Computed values

Task: estimate the RPBE on rescaled PBEsol geometries result for the surface step with line direction [0001] on the (10-10) plane of Co (P6_3/mmc) (one-layer step derived from non-reconstructed vicinal (3-1-20), 6.1 Å terraces capped by a narrowly spaced plane pair, second most energetically favorable edge termination at the PBEsol level, its lowest-coordination site being Co with 5 nearest neighbors) (remark: the same calculation in r2SCAN+rVV10 missed its lab check).
Answer: ledge formation energy per edge repeat unit 903 meV and ledge energy per unit length 221.9 meV/Å